r²SCAN gives NaCaSb₃O₉ [R3̄, no. 148] a volumetric mass density of 5.13 g/cc, an energy above the convex hull of competing phases of 1 meV atom⁻¹ and a cohesive energy (E_coh) of 4.57 eV per atom.
PBEsol gives Al2O3: the α-Al2O3(0001) surface with 1 C, 1 F, 1 O and 1 H added, structure 6f44d2 an E − E_start of -8.60 eV.
r²SCAN gives LuIr₃B₂ [P6/mmm, no. 191] a formation enthalpy of -0.73 eV per atom.
r2SCAN+rVV10 gives Tl₂Sn₂S₅ [C2/c, no. 15] a volumetric mass density of 5.73 g/cc, an energy above the convex hull of competing phases of 10 meV atom⁻¹ and a cohesive energy (E_coh) of 3.51 eV per atom. In experiments on it, the density is 5.73 g/cm³ (monoclinic, calculated from X-ray cell).
r2SCAN+rVV10 predicts that Na₃TlI₄ [I4/mmm, no. 139] has a formation enthalpy of -1.25 eV per atom.
r²SCAN gives SiO2: α-quartz with 1 N, 2 Na and 2 H added, and 1 O removed, in charge state +1, structure 39364f an E − E_start of 0.19 eV.
RPBE gives the (100) surface plane of HoRh₃C [Pm3̄m, no. 221] a RPBE energy barrier for N₂ dissociation from the molecularly adsorbed state of 2.57 eV, an activation barrier Ea for dissociating gaseous N₂ on the surface, calculated with the RPBE functional of 1.70 eV, a dissociative chemisorption energy of N₂ with fragments on neighbouring sites at the RPBE level of 0.79 eV, a transition-state energy ETS for dissociative adsorption of N₂ with the RPBE functional of 1.70 eV and a DFT-RPBE adsorption energy Ead of molecularly adsorbed N₂ of -0.87 eV.
r2SCAN+rVV10 gives PbGeS₂ [P1, no. 1] a formation enthalpy of -0.47 eV per atom.
r²SCAN predicts that beryllium silicon nitride (BeSiN₂) [Pna2₁, no. 33] has an ion-clamped dielectric constant of 4.23, a lowest zone-center optical phonon frequency of 184 cm-1 and a highest optical phonon frequency for q → 0 including the nonanalytic term of 1115 cm-1.
PET-MAD predicts that the (0001) surface plane of Co₂PtCu [R3̄m, no. 166] has an adsorption energy of intact CH₄ from a machine-learned potential, with geometries optimized by the same potential of -0.12 eV.
PBEsol predicts that SiC: 4H-SiC with 2 N and 1 O added, and 1 C and 1 Si removed, in charge state −1, structure c67335 has an E − E_start of -3.12 eV.
r2SCAN+rVV10 predicts that BeInF₃ [Pnma, no. 62] has a volumetric mass density of 4.14 g/cc and a cohesive energy (E_coh) of 4.67 eV per atom.